First-principles data

compound, space group, case, method, ionization energy [eV]
potassium tetrafluoroberyllate(1 0 0) surface, Pnma, "outermost layer K (out of KF), subsurface F (out of KF), K, 3 F, Be, Be, 3 F, K, KF, KF and K, from the bulk band edges", DFT-HSE06, 8.22
Gd4Al4O11, Pm, "(001) surface, ending in 2 O over Gd and Al2O, from the bulk band edges", DFT-r2SCAN, 3.88
rubidium trisulfide(0 1 0) surface, Cmc2_1, "outermost layer S, subsurface 2 S, from the bulk band edges", r2SCAN+rVV10, 4.73
Br4Li2Mg(0 1 0) surface, Cmmm, "outermost layer Br, subsurface 2 Li, from the bulk band edges", DFT-r2SCAN, 7.26
Bi2Pt4Sb2Ti3(1 0 1) surface, I-42m, "outermost layer Bi, subsurface Pt, from the bulk band edges", DFT-r2SCAN, 4.51
CuFeO3SSr2(1 0 1) surface, P4/nmm, "outermost layer O, subsurface Fe, from the bulk band edges", DFT-r2SCAN, 3.92
AlF6Fe(10-14) surface, R-3, "outermost layer F, subsurface F and FeAlF2, from the bulk band edges", DFT-HSE06, 13.07
AsGaSe5Sr2(0 1 0) surface, Cmc2_1, "outermost layer AsSe, subsurface Se, from the bulk band edges", DFT-HSE06, 5.97
Ba4HfAs4, P42/nmc, "(100) surface, ending in Ba (out of BaAs) over As (out of BaAs) and Ba2HfAs2, from the bulk band edges", r2SCAN+rVV10, 2.95
Rb3Sb2Br9, P-3m1, "(10-10) surface, ending in RbBr over 2 Br, from the bulk band edges", r2SCAN+rVV10, 5.39
InNOZn(1 1 0) surface, Pmc2_1, "outermost layer InNOZn, subsurface InNOZn, from the bulk band edges", DFT-HSE06, 6.15
BeCN2(1 1 0) surface, I-42d, "outermost layer N, subsurface BeC, from the bulk band edges", DFT-r2SCAN, 7.08
C3H4KN7O(1 0 -1) surface, P2_1, "outermost layer K (out of KH), subsurface O, H (out of KH) and HN2, from the bulk band edges", r2SCAN+rVV10, 5.37
Ti2Ni2GaSb, I-42d, "(001) surface, ending in half a plane of Ni over Ti, from the bulk band edges", DFT-r2SCAN, 4.49
ZnSc2S4, Fd-3m, "(111) surface, ending in half a plane of Sc over Zn, from the bulk band edges", DFT-HSE06, 5.16
Pt2ScSn2V(0 1 0) surface, Pmn2_1, "outermost layer VPtSn, subsurface Pt, from the bulk band edges", DFT-r2SCAN, 4.67
TlYTe2, R-3m, "(0001) surface, ending in half a plane of Tl over Te, from the bulk band edges", r2SCAN+rVV10, 3.36
Ca(H2PO4)2·H2O, P-1, "(010) surface, ending in H over half a plane of O, H, O, H and O, from the bulk band edges", r2SCAN+rVV10, 7.82
Ba3GeMgN4(0 0 1) surface, Pnna, "outermost layer 3 Ba, subsurface 2 N, from the bulk band edges", DFT-HSE06, 2.36
C12H12CdN12(1 0 1) surface, P-1, "outermost layer a half-occupied layer of N, subsurface C, a half-occupied layer of N and C, from the bulk band edges", r2SCAN+rVV10, 6.61
CaFe3O5(0 0 1) surface, Cmcm, "outermost layer a half-occupied layer of Fe, subsurface O, from the bulk band edges", DFT-HSE06, 4.77
AgCaO4V(0 0 1) surface, Pnma, "outermost layer a half-occupied layer of O, subsurface a half-occupied layer of O, Ag, V, 2 O, Ca, Ca, 2 O, V, Ag and 2 O, from the bulk band edges", DFT-HSE06, 7.33
olivine-type Ca2S4Sn(0 1 0) surface, -, "outermost layer a half-occupied layer of Ca, subsurface S, from the bulk band edges", r2SCAN+rVV10, 6.04
Ni5O8(1 1 0) surface, C2/m, "outermost layer O, subsurface Ni, from the bulk band edges", DFT-HSE06, 5.79
yavapaiite-type BaGeO8P2(1 0 0) surface, C2/m, "outermost layer O, subsurface O and P, from the bulk band edges", DFT-r2SCAN, 9.20
thallium(III) selenide(0 0 1) surface, C2/c, "outermost layer a half-occupied layer of Se, subsurface Se and Tl, from the bulk band edges", DFT-HSE06, 4.88
Ca4GeN4(0 0 1) surface, P2_1/c, "outermost layer Ca, subsurface N, from the bulk band edges", DFT-HSE06, 2.59
La3O3Sb(1 0 0) surface, C2/m, "outermost layer O, subsurface La2Sb, from the bulk band edges", DFT-r2SCAN, 2.66
Mg2Al4Si5O18, Cccm, "(110) surface, ending in half a plane of Al2Si2 over 4 O, from the bulk band edges", DFT-HSE06, 8.32
CsFe2Se3, Cmcm, "(130) surface, ending in Se over Se, from the bulk band edges", r2SCAN+rVV10, 5.28
CsCuS4(0 1 1) surface, P2_12_12_1, "outermost layer Cs, subsurface S, from the bulk band edges", DFT-HSE06, 4.55
SrV2O(PO4)2, Pnma, "(100) surface, ending in Sr over O, half a plane of O and P, from the bulk band edges", r2SCAN+U, 2.86